{"formula": "triclinic O12 Pb1 Sr4 Zr3", "sg": "No. 2", "xc": "DFT (PBEsol)", "formation energy [eV/atom]": -3.0}
{"formula": "orthorhombic B1 Ga1 In4 P6", "sg": "No. 21", "xc": "r2SCAN meta-GGA", "formation energy [eV/atom]": -0.3}
{"formula": "tetragonal Hg1 N2 Sn1", "sg": "No. 122", "xc": "r2SCAN meta-GGA", "formation energy [eV/atom]": 0.5}
{"formula": "hexagonal As1 C2 Ga1 Ti4", "sg": "No. 187", "xc": "SOGGA", "formation energy [eV/atom]": -0.9}
{"formula": "hexagonal Mg3BN3", "xc": "DFT (PBEsol)", "formation energy [eV/atom]": -0.9}
{"formula": "monoclinic Al2 Ge1 Si1 Te6", "sg": "No. 8", "xc": "optB86b-vdW", "formation energy [eV/atom]": -0.2}
{"formula": "monoclinic Al1 Cl4 Se1 Ta1", "sg": "No. 5", "xc": "r2SCAN+SOC", "formation energy [eV/atom]": -1.1}
{"formula": "tetragonal Se1 Sn4 Te4 Zn1", "sg": "No. 107", "xc": "DFT-LDA", "formation energy [eV/atom]": -0.2}
{"formula": "Ca2RhNiGe2", "sg": "P-4m2", "xc": "PET-OMat-S (machine-learned potential)", "formation energy [eV/atom]": -0.6}
{"formula": "CaZn7O8", "sg": "P3m1", "xc": "r2SCAN meta-GGA", "formation energy [eV/atom]": -1.8}
{"formula": "monoclinic Nb2 O3 S1", "sg": "No. 6", "xc": "HSE06+D3(BJ)", "formation energy [eV/atom]": -2.0}
{"formula": "cubic Cr8 N1", "sg": "No. 225", "xc": "MACE-MPA-0 (machine-learned potential)", "formation energy [eV/atom]": 0.1}
{"formula": "Ti2H", "sg": "C2/m", "xc": "HSE06 hybrid DFT", "formation energy [eV/atom]": -0.2}
{"formula": "tetragonal Ca3 N3 P1", "sg": "No. 123", "xc": "HSE06 hybrid DFT", "formation energy [eV/atom]": -0.6}
{"formula": "Pt4SiGe", "sg": "Imma", "xc": "HSE06 hybrid DFT", "formation energy [eV/atom]": -0.6}
{"formula": "rock salt CdO", "xc": "r2SCAN+D3(BJ)", "formation energy [eV/atom]": -1.3, "experiment": "formation enthalpy -258.4 kJ/mol, or -1.339 eV/atom (cubic, 298 K)"}